Computed values

the reaction HI* → H* + I* on Mo(110) precovered with 10.7 O per nm², 1.12 nm² cell / optB88-vdW//rev-vdW-DF2 (remark: not checked against measurements; the layer rearranges into a lower form than its reference; the layer has a lower arrangement that the search missed) / surface reaction energy ΔE, each adsorbate in its own cell: -1.69 eV
dissociation of adsorbed RuO₄ into adsorbed RuO₃ and O on Ru(101̄5) / optB88-vdW//rev-vdW-DF2 (remark: this method puts whole depositions too far uphill) / surface reaction energy ΔE, each adsorbate in its own cell: -0.92 eV